Calculated properties

Calculations on LaScRhSi2 in I-4m2, No. 119 with r²SCAN yield an electronic DOS at the Fermi energy of 0.52 per eV per atom.

With r²SCAN, we obtain for Ba2Au4Zn3Al in P-4m2, No. 115 an ε1 at 633 nm of -11 and an ε″(633 nm) of 17.

With r²SCAN+rVV10, we obtain for Bi2AsSe in R-3m, No. 166 a bulk modulus B of 68 GPa.

Calculations on Ca2BiAs2 in P4/mbm with r²SCAN+rVV10 yield a Ca–As nearest-neighbor distance of 2.96 Å and a Bi–As nearest-neighbor distance of 3.00 Å.

Calculations on RbPbAuS2 in Cmme, No. 67 with r²SCAN shifted to the HSE06 gap + spin-orbit coupling yield a calculated optical absorption onset relative to Eg of 0.95 eV, an optical absorption edge at 10 μm⁻¹ (direct transitions only) of 2.58 eV, a direct-transition absorption coefficient α(589 nm) of 2.9 per μm and an ideal solar cell efficiency η (thickness L = 0.5 μm, direct absorption) of 11.9 %.

With r²SCAN, we obtain for Mg2Rh5CuSi2 in P4/mbm, No. 127 an EFG Vzz (Mg) of -0.73 ×10²¹ V/m², a (Vxx − Vyy)/Vzz at the Mg site of 0.77, a Mg quadrupolar coupling constant CQ (absolute value) of 3.51 MHz, a highest ν_NQR(Mg) of 0.966 MHz, an EFG Vzz (Cu) of 0.38 ×10²¹ V/m² and a (Vxx − Vyy)/Vzz at the Cu site of 0.00.

With r²SCAN, we obtain for Rb2In2(Te4O10)(TeO3)2 in P-1 a conduction-band density-of-states effective mass of 4.3 m_e, a conduction band effective density of states Nc at 300 K of 2.2e+20 cm⁻³, a spacing of the two lowest CBs of 0.32 eV, a hole mass of 3.6 m_e, a hole density-of-states effective mass of 5.1 m_e and a 300 K effective density of valence-band states NV of 2.9e+20 cm⁻³.

Calculations on BaIn2PaBr8 in P2/m with r²SCAN+rVV10 yield a calculated minimum vertical gap between the valence and conduction bands of 1.15 eV and a calculated electronic band gap Eg with SOC included of 0.89 eV.

Calculations on AuInGa4 in C2/m with r²SCAN yield an interband part of Im ε(ω) at a photon energy of 0.5 eV of 191, an interband part of Im ε(ω) at a photon energy of 0.75 eV of 116, an interband part of Im ε(ω) at a photon energy of 1 eV of 85, an interband part of Im ε(ω) at a photon energy of 1.25 eV of 60, an interband part of Im ε(ω) at a photon energy of 1.5 eV of 45 and an interband part of Im ε(ω) at a photon energy of 2 eV of 24.

Calculations on C16H38N4O4 in P-1, No. 2 with r²SCAN+rVV10 yield a hole effective mass mh* at 4° from [010] of 18 m_e.

With r²SCAN, we obtain for SrNiRh in Imma, No. 74 a ρλ product along the least favorable axis of 28.7 ×10⁻¹⁶ Ω m².

With r²SCAN, we obtain for Ti3Nb3Si4 in Amm2, No. 38 a ρλ product along the least favorable axis of 36.7 ×10⁻¹⁶ Ω m².

Calculations on cubic perovskite strontium nickelate with r²SCAN+U yield a position of the reflectivity dip of 420 nm and a reflectance at the local minimum of the reflection spectrum of 24 %.

With r²SCAN, we obtain for SrMgPd2Al in I-4m2, No. 119 a hyperbolic bandwidth of 0.00 eV and an average imaginary part of the interband relative permittivity (800–2500 nm) of 37.

Calculations on FrRbO2 in C2/c with r²SCAN+rVV10 yield a distance to the convex hull of 23 meV per atom, a density of 5.74 g cm⁻³ and a DFT+SOC formation energy of -1.137 eV per atom.

Calculations on NaBaYWO6 in F-43m, No. 216 with r²SCAN yield a conduction-band effective mass of 0.70 m_e.